Calculated properties

clean strained-Si (001) surface (2×1, +1.5% in-plane strain), reaction Ge2H6(g) → GeH3* + GeH3* (dissociative adsorption; the two halves go to facing atoms of two dimer rows) at whichever two nearby dimer atoms give the lowest path (bare Si and bare Si), slab model with a 2.44 nm² lateral cell; transition-state theory on rev-vdW-DF2//r²SCAN+rVV10 (remark: r2SCAN+rVV10 missed its lab check on barriers; a barrierless path may exist; a spin crossing wasn't calculated; the path was followed in a higher electronic state); log10 of the rate of crossing the barrier in s⁻¹ (from the gas at 1 Torr, per free site, 400 °C): 2.2; log10 of the rate of crossing the barrier in s⁻¹ (from the gas at 1 Torr, per free site, 600 °C): 2.2; log10 of the rate of crossing the barrier in s⁻¹ (from the gas at 1 Torr, per free site, 800 °C): 2.3; log10 of the rate of crossing the barrier in s⁻¹ (from the gas at 1 Torr, per free site, 1000 °C): 2.4; log10 of the rate constant of crossing the barrier in s⁻¹ (from the adsorbed state, 400 °C): 9.4; log10 of the rate constant of crossing the barrier in s⁻¹ (from the adsorbed state, 600 °C): 10.1
bilayer-stepped 4H-SiC(0001), otherwise H-saturated, reaction SiCl3CH3(g) → SiCl2CH3* + Cl* (dissociative adsorption) at two neighbouring atoms of a step's edge (bare C and bare C), slab model with a 2.62 nm² lateral cell; transition-state theory on r²SCAN+rVV10 (remark: this method missed its lab check on barriers; a spin crossing wasn't calculated; the saddle may be that of another motion); log10 of the rate of crossing the barrier in s⁻¹ (from the gas at 1 Torr, per free site, 1100 °C): -3.9; log10 of the rate of crossing the barrier in s⁻¹ (from the gas at 1 Torr, per free site, 1350 °C): -3.2; log10 of the rate of crossing the barrier in s⁻¹ (from the gas at 1 Torr, per free site, 1600 °C): -2.6; log10 of the rate constant of crossing the barrier in s⁻¹ (from the adsorbed state, 1100 °C): 5.5
otherwise H-terminated Si(001)-(2×1) with rebonded SB steps, reaction SiH4(g) → SiH3* + H* (dissociative adsorption; SiH3 goes to the Ge atom and H to the Si atom) at two neighbouring rebonded atoms at a step's foot (bare Si and bare Ge), slab model with a 4.73 nm² lateral cell; transition-state theory on HSE06-D3(BJ)//r²SCAN+rVV10 (remark: r2SCAN+rVV10 missed its lab check on barriers); log10 of the rate of crossing the barrier in s⁻¹ (from the gas at 1 Torr, per free site, 600 °C): 4.6; log10 of the rate of crossing the barrier in s⁻¹ (from the gas at 1 Torr, per free site, 800 °C): 4.4; log10 of the rate of crossing the barrier in s⁻¹ (from the gas at 1 Torr, per free site, 1000 °C): 4.3; log10 of the rate constant of crossing the barrier in s⁻¹ (from the adsorbed state, 400 °C): 11.2; log10 of the rate constant of crossing the barrier in s⁻¹ (from the adsorbed state, 600 °C): 11.4; log10 of the rate constant of crossing the barrier in s⁻¹ (from the adsorbed state, 800 °C): 11.5
a-SiO2 with 4.1 OH/nm², etch step (*O)3Si(OH) + HCl(g) → (*O)2SiCl(OH) + *OH (HCl breaking the Si-O back bond), reactant-state bonds at one Si centre: r(Si–O) = 1.60/1.63/1.64/1.64 Å, cell area = 1.45 nm²; transition-state theory on RPBE//r²SCAN+rVV10 (remark: r2SCAN+rVV10 missed its lab check on barriers; one patch of a glass that a learned potential made; one site of one small amorphous model; the surface is metastable, as it has a lower form); log10 of the rate of crossing the barrier in s⁻¹ (from the gas at 1 Torr, per free site, 25 °C): -22.5; log10 of the rate of crossing the barrier in s⁻¹ (from the gas at 1 Torr, per free site, 250 °C): -11.9; log10 of the rate of crossing the barrier in s⁻¹ (from the gas at 1 Torr, per free site, 600 °C): -6.1
Ge(100)-(2×1), with one Cl on each dimer atom, etch step (*Ge)2(*GeCl)GeCl + H2O(g) → (*Ge)2GeCl(OH) + *GeHCl (H2O breaking the Ge-Ge dimer bond), 1.28 nm² cell; transition-state theory on RPBE//r²SCAN+rVV10 (remark: r2SCAN+rVV10 missed its lab check on barriers); log10 of the rate of crossing the barrier in s⁻¹ (from the gas at 1 Torr, per free site, 25 °C): -27.0; log10 of the rate of crossing the barrier in s⁻¹ (from the gas at 1 Torr, per free site, 250 °C): -14.7; log10 of the rate of crossing the barrier in s⁻¹ (from the gas at 1 Torr, per free site, 600 °C): -7.9
NH2/NH-terminated a-Si3N4 (4.3 NH2 nm⁻², 4.3 NH nm⁻²), etch step (*N)SiF3 + H2O(g) → *NH + SiF3(OH)(g) (H2O breaking the last Si-N back bond; once the site has reacted with 2 HF; the site also has a dative bond to *NH2), reacting Si initially bonded to three F (1.61, 1.61, 1.63 Å) and two N (1.73, 2.15 Å), breaking the 1.73 Å bond, cell area 1.16 nm²; transition-state theory on HSE06-D3(BJ)//r²SCAN+rVV10 (remark: r2SCAN+rVV10 missed its lab check on barriers; its edge-sharing tetrahedra may be unusually reactive; one patch of a glass that a learned potential made; one site of one small amorphous model; the surface is metastable, as it has a lower form); log10 of the rate of crossing the barrier in s⁻¹ (from the gas at 1 Torr, per free site, 25 °C): -12.4; log10 of the rate of crossing the barrier in s⁻¹ (from the gas at 1 Torr, per free site, 250 °C): -6.6; log10 of the rate of crossing the barrier in s⁻¹ (from the gas at 1 Torr, per free site, 600 °C): -3.3; log10 of the rate constant of crossing the barrier in s⁻¹ (from the adsorbed state, 25 °C): -8.6; log10 of the rate constant of crossing the barrier in s⁻¹ (from the adsorbed state, 250 °C): -0.3; log10 of the rate constant of crossing the barrier in s⁻¹ (from the adsorbed state, 600 °C): 4.1
otherwise H-covered Si0.25Ge0.75(001)-2×1, reaction SiH2Cl2(g) → SiH2Cl* + Cl* (dissociative adsorption) at the two atoms of one dimer (bare Si and bare Si), 2.51 nm² cell; transition-state theory on r²SCAN+rVV10 (remark: this method missed its lab check on barriers; one random arrangement of the alloy); log10 of the rate of crossing the barrier in s⁻¹ (from the gas at 1 Torr, per free site, 300 °C): 3.1; log10 of the rate of crossing the barrier in s⁻¹ (from the gas at 1 Torr, per free site, 400 °C): 2.9; log10 of the rate of crossing the barrier in s⁻¹ (from the gas at 1 Torr, per free site, 500 °C): 2.7; log10 of the rate constant of crossing the barrier in s⁻¹ (from the adsorbed state, 300 °C): 10.8; log10 of the rate constant of crossing the barrier in s⁻¹ (from the adsorbed state, 400 °C): 11.0; log10 of the rate constant of crossing the barrier in s⁻¹ (from the adsorbed state, 500 °C): 11.1